Calculated properties

At the mBEEF level, B6Ba2CaO12 [R-3, no. 148] shows a hole mass (harmonic mean over directions) of 2.889 m_e and a median energy of the optical transitions of 12.33 eV.
At the QSGW level, AlAsGaP [Pmm2, no. 25] shows a computed smallest direct gap of 2.360 eV and a median energy of the optical transitions of 5.364 eV.
According to PBEsol, Al4Ge2NiY2 [I4/mmm, no. 139] has a formation energy of -0.68 eV per atom.
According to LDA, Cd2GaLiSe4 [I-4, no. 82] has a hole mass (harmonic mean over directions) of 0.332 m_e, a shear modulus (Hill average) of 16.73 GPa, a Young's modulus (Hill average) of 45.16 GPa, an elastic constant C11 of 65.34 GPa and an elastic constant C12 of 45.09 GPa.
According to PBEsol, Mg2SbP3 [Cmc21] has a computed smallest direct gap of 1.117 eV.
At the MACE-MPA-0 (machine-learned potential) level, Li3RhO4 [I4/mmm] (remark: without LO-TO splitting) shows a highest zone-center phonon of 724 cm⁻¹.
At the SevenNet-l3i5 (machine-learned potential) level, chromium diphosphide [P-6m2, no. 187] shows a shear modulus (Hill average) of 38.75 GPa, a Young's modulus (Hill average) of 108.0 GPa, an elastic constant C11 of 157.3 GPa, an elastic constant C12 of 136.4 GPa, an elastic constant C13 of 153.0 GPa and an elastic constant C33 of 531.0 GPa.
According to r²SCAN, MnNiO7V2 [C2, no. 5] (remark: not the ground state) has a magnetic moment of 0.64 μB per atom.
At the MACE-MPA-0 (machine-learned potential) level, Co4Ga3InLa2 [P-4m2, no. 115] ([001] axis strained uniaxially by +0.5%) shows a volume of 18.2 Å³ per atom.
At the PBEsol level, La2Ti2HfZrPt4 [C222] (on the lattice of La2Sc2HfZrPt4) shows an elastic Debye temperature of 220.0 K.
According to r²SCAN, Ti2Cu3Ag3 [Pmm2] (-1.2% biaxial strain in the (001) plane) has a longest distance from Ti to its first shell of neighbours of 2.853 Å and a strain normal to the (001) plane of 1.119 %.
At the rVV10 level, B20 CoGe [P213] (remark: doubtful: it includes the strain energy of another functional's geometry) shows a formation energy of -0.09 eV per atom.